Q: What does PET-MAD-S 1.6+D3(BJ) (machine-learned potential) give for trigonal Cd5MgSe3Te3 [P3m1]?
A: The bulk modulus B0 is 43 GPa.

Task: estimate the PBEsol result for tetragonal ordered In0.25Al0.75Sb [I4/mmm].
Answer: bulk modulus B0 65 GPa

Q: What does SevenNet-0 (machine-learned potential) give for cubic YAu5 [F-43m]?
A: The bulk modulus B0 is 117 GPa.

Q: What does PBEsol give for cubic RhRuAl2 [Fm-3m]?
A: The bulk modulus B0 is 218 GPa.

Q: What does PET-OMat-S (machine-learned potential) give for Zr5Ru [Cmmm]?
A: The bulk modulus B0 is 98 GPa.

Task: estimate the LDA result for trigonal Ba3Se2Te [P-3m1].
Answer: bulk modulus B0 41 GPa

Task: estimate the PBEsol result for tetragonal WRu2Pd [P4/mmm].
Answer: bulk modulus B0 316 GPa

Task: estimate the PET-OMAD-S (machine-learned potential) result for cubic Sr3PCl3 [Pm-3m].
Answer: bulk modulus B0 35 GPa

Q: What does HSE06 give for Ta2NbAsP2 [Amm2]?
A: The bulk modulus B0 is 205 GPa.

Q: What does rVV10 give for trigonal ordered Sn0.75Ge0.25S1.5Se0.5 [P3m1]?
A: The bulk modulus B0 is 36 GPa.

Q: What does PBEsol give for YScZn2Ga2 [P-3m1]?
A: The bulk modulus B0 is 87 GPa.

Q: What does EAM (force field) give for Ag3PtCu2Al2 [Fmmm] (remark: doubtful: it relaxed to a cell whose proportions differ from the given one's by over 8%)?
A: The bulk modulus B0 is 127 GPa.

Task: estimate the SevenNet-l3i5 (machine-learned potential) result for tetragonal ZrAlGa2 [P4/mmm].
Answer: bulk modulus B0 97 GPa

Q: What does HSE06+D3(BJ) give for rhombohedral SiBiTe3 [R-3]?
A: The bulk modulus B0 is 32 GPa.

Task: estimate the PBEsol result for trigonal LaYCu2Ga2 [P-3m1].
Answer: bulk modulus B0 82 GPa

Task: estimate the PBEsol result for cubic MgRuCuSi [F-43m].
Answer: bulk modulus B0 163 GPa